Computed values

- Lu6Sc5SiO17N in Cm: r2SCAN0 theoretical band gap 4.75 eV
- VTi2CrN4 in I-4m2, No. 119: r²SCAN volume 9.2 Å³ per atom
- Y7Rh2Te2 in Imm2, (001) surface: r²SCAN surface energy 0.87 J/m²
- Ir3Ga in P63/mmc: r²SCAN volume 14.2 Å³ per atom
- GaAl2Ge2As3 in R3m, (11-20) surface: r²SCAN (remark: on (11−20), with the saddle 0.76 eV below the gas) barrier to splitting gaseous NH3 in r2SCAN 0.00 eV
- AlOsFeNb in F-43m, No. 216: HSE theoretical band gap 0.90 eV
- Mo3Li2Te4(11-20) in R3, No. 146: r2SCAN+rVV10 surface energy 0.42 J/m²
- Rh2W in Immm, No. 71: r²SCAN density 15.05 g/cm³, energy above competing phases 83 meV/atom, cohesive energy 6.45 eV/atom, states at Fermi level 0.92 per eV per atom
- Zn2SnGeN4 in Pmn21: r2SCAN+rVV10 energy of formation -0.26 eV per atom
- InZnLa3S7 in P63, No. 173: HSE theoretical band gap 3.33 eV
- Ni21Cd2In4SbN7 in P4/mmm, (001) surface, slab: large: RPBE adsorption energy of H by RPBE -0.16 eV, adsorption energy of Cl by RPBE -0.80 eV, adsorption energy of H less that of Cl by RPBE 0.64 eV
- Ba2CO4 in Pnma: HSE theoretical least direct gap 6.07 eV
- GaZn3NaSe5 in P213, No. 198: r2SCAN+rVV10 volume 22.6 Å³ per atom
- rock salt SnS in Fm-3m, No. 225: r2SCAN+rVV10 bulk modulus 61 GPa [experiment: SnS (alpha): bulk modulus = 36.6 GPa]
- Ba3BiO in Pm-3m: r2SCAN+rVV10 energy of formation -1.75 eV per atom
- Nb2Tl3Se4(0001) in R3m, No. 160: r2SCAN+rVV10 work function 3.48 eV
- AlMn2C(10-10) in P63/mmc, No. 194: r²SCAN work function 4.44 eV
- MoZnN2 in P63/mmc, No. 194: HSE theoretical least direct gap 2.35 eV, theoretical band gap with spin-orbit coupling 0.97 eV
- TaCu16Y7O32 in C2, No. 5: r2SCANh density 6.51 g/cm³, energy above competing phases 22 meV/atom
- YTlS2(0001) in R-3m, No. 166: r2SCAN+rVV10 surface energy 0.32 J/m²
- CoTaGe in F-43m, No. 216: r²SCAN energy of formation -0.48 eV per atom
- Au2BaO4 in Cmmm, No. 65: HSE energy of formation -0.95 eV per atom
- Sc4SiTe3(121) in P2/c, No. 13: r²SCAN surface energy 0.54 J/m²
- Ga2CoFe4 in R-3m, No. 166: r²SCAN largest atomic moment 2.69 μB, magnetisation 1.57 T, size of the spin polarisation at Fermi level 43 %, lead of parallel spins over the best other order 81 meV per magnetic atom